r2SCAN run on LiYS2 [#166] finished: root-mean-square displacement of lithium along the c axis at 298 K = 0.170 angstrom, Li RMS displacement ⊥ c at 298 K = 0.208 angstrom, root-mean-square displacement of yttrium along the c axis at 298 K = 0.104 angstrom, Y RMS displacement ⊥ c at 298 K = 0.079 angstrom, root-mean-square displacement of sulfur along the c axis at 298 K = 0.093 angstrom, S RMS displacement ⊥ c at 298 K = 0.090 angstrom
r2SCAN+rVV10 run on Sc3AsTe3 [P21/m] finished: calculated E_gap = 0.00 eV
r2SCAN+rVV10 run on BaCaMgSbAs [#36] finished: u_rms(Mg) along a at 298 K = 0.096 angstrom, b-axis RMS displacement of Mg at 298 K = 0.106 angstrom, root-mean-square displacement of magnesium along the c axis at 298 K = 0.119 angstrom, u_rms(Sb) along a at 298 K = 0.091 angstrom, b-axis RMS displacement of Sb at 298 K = 0.096 angstrom, root-mean-square displacement of antimony along the c axis at 298 K = 0.108 angstrom
r2SCAN run on Y7Au2Te2 [#44], Te 3d core electrons, reference: NiTe2, in space group 164 finished: binding energy below the Fermi energy = 573.44 eV, core-level shift (CLS) = 0.82 eV, core-level shift in the initial-state approximation = 0.13 eV, final-state relaxation component of ΔBE = 0.69 eV
r2SCAN + spin-orbit coupling run on thallous oxalate [#14], free carriers (electrons) finished: thermopower at 900 K for a doping level of 1e+18 cm⁻³ = -770 μV K⁻¹, thermopower at 900 K for a doping level of 1e+19 cm⁻³ = -572 μV K⁻¹, thermopower at 900 K for a doping level of 1e+20 cm⁻³ = -374 μV K⁻¹, thermopower at 900 K for a doping level of 1e+21 cm⁻³ = -179 μV K⁻¹
HSE06 + spin-orbit coupling run on LaPdBi [#216], free carriers (electrons) finished: thermopower at 300 K for a doping level of 1e+18 cm⁻³ = -461 μV K⁻¹, thermopower at 300 K for a doping level of 1e+19 cm⁻³ = -394 μV K⁻¹, thermopower at 300 K for a doping level of 1e+20 cm⁻³ = -198 μV K⁻¹, thermopower at 300 K for a doping level of 1e+21 cm⁻³ = -46 μV K⁻¹
r2SCAN + spin-orbit coupling run on Ag5(PO4)Te [#129], mobile holes (h⁺) (remark: The undoped crystal's own electrons and holes change the coefficient by 10 μV/K or more up to 10¹⁹ per cm³ at 900 K, and the second set's often at heavier doping and lower temperature too. Those values hang on the gap, and on giving electrons and holes the same relaxation time. r2SCAN usually makes a gap too narrow. HSE06 gives these bands a gap of 1.37 eV) finished: thermopower at 300 K for a doping level of 1e+18 cm⁻³ = 551 μV K⁻¹, thermopower at 300 K for a doping level of 1e+19 cm⁻³ = 354 μV K⁻¹, thermopower at 300 K for a doping level of 1e+20 cm⁻³ = 172 μV K⁻¹, thermopower at 300 K for a doping level of 1e+21 cm⁻³ = 65 μV K⁻¹
r2SCAN run on terbium oxysulfide [#164], T = 300 K finished: lattice thermal conductivity along the a axis = 18 W/mK, κph ∥ b = 18 W/mK, c-axis lattice thermal conductivity = 12 W/mK
r2SCAN+U run on perovskite HoVO3, T = 300 K finished: phonon frequency below which 50% of the heat is carried = 62 cm⁻¹, phonon frequency below which 90% of the heat is carried = 268 cm⁻¹
r2SCAN run on lithium beryllium silicate [#7], T = 600 K finished: phonon frequency at 50% of cumulative κ_lat (grain size 100 nm) = 138 cm⁻¹, phonon frequency at 90% of cumulative κ_lat (grain size 100 nm) = 291 cm⁻¹
r2SCAN run on Ca2Cu2Ga [#71] finished: electron-phonon interaction constant λel-ph = 0.32, proportion of the total e-ph coupling strength λ carried by the three lowest-lying branches = 36 %, superconducting transition temperature = 0.00 K, superconducting Tc from anisotropic theory = 0.00 K, phonon-enhanced Sommerfeld coefficient = 6.2 mJ/(K² mol of formula units), N_↑(EF) + N_↓(EF) = 0.40 per eV per atom
r2SCAN + spin-orbit coupling run on rubidium beryllium borate fluoride [#155], free carriers (electrons) finished: thermopower at 600 K for a doping level of 1e+18 cm⁻³ = -507 μV K⁻¹, thermopower at 600 K for a doping level of 1e+19 cm⁻³ = -311 μV K⁻¹, thermopower at 600 K for a doping level of 1e+20 cm⁻³ = -134 μV K⁻¹
r2SCAN + spin-orbit coupling run on Cu3NbSeS3 [#160], mobile holes (h⁺) finished: thermopower at 600 K for a doping level of 1e+18 cm⁻³ = 685 μV K⁻¹, thermopower at 600 K for a doping level of 1e+19 cm⁻³ = 487 μV K⁻¹, thermopower at 600 K for a doping level of 1e+20 cm⁻³ = 294 μV K⁻¹, thermopower at 600 K for a doping level of 1e+21 cm⁻³ = 128 μV K⁻¹
r2SCAN run on PtSbS [#198] finished: mean on-site interatomic force constant (IFC) for Pt = 141 N/m, mean on-site interatomic force constant (IFC) for Sb = 181 N/m, mean on-site interatomic force constant (IFC) for S = 101 N/m
r2SCAN + spin-orbit coupling run on RbBiS2 [#166] (remark: The undoped crystal's own electrons and holes change the coefficient by 10 μV/K or more up to 10¹⁸ per cm³ at 900 K, and the second set's often at heavier doping and lower temperature too. Those values hang on the gap, and on giving electrons and holes the same relaxation time. r2SCAN usually makes a gap too narrow. HSE06 gives these bands a gap of 1.49 eV) finished: σ/τ (undoped, 900 K) = 0.015 ×10¹⁸ per Ω m s
r2SCAN + spin-orbit coupling run on Ca5Mo2N7 [#2], mobile holes (h⁺) (remark: The undoped crystal's own electrons and holes change the coefficient by 10 μV/K or more up to 10¹⁸ per cm³ at 900 K, and the second set's often at heavier doping and lower temperature too. Those values hang on the gap, and on giving electrons and holes the same relaxation time. r2SCAN usually makes a gap too narrow. HSE06 gives these bands a gap of 2.20 eV; The holes are so heavy that they may hop rather than move in bands, which the calculation assumes) finished: thermopower at 900 K for a doping level of 1e+18 cm⁻³ = 692 μV K⁻¹, thermopower at 900 K for a doping level of 1e+19 cm⁻³ = 515 μV K⁻¹, thermopower at 900 K for a doping level of 1e+20 cm⁻³ = 316 μV K⁻¹, thermopower at 900 K for a doping level of 1e+21 cm⁻³ = 100 μV K⁻¹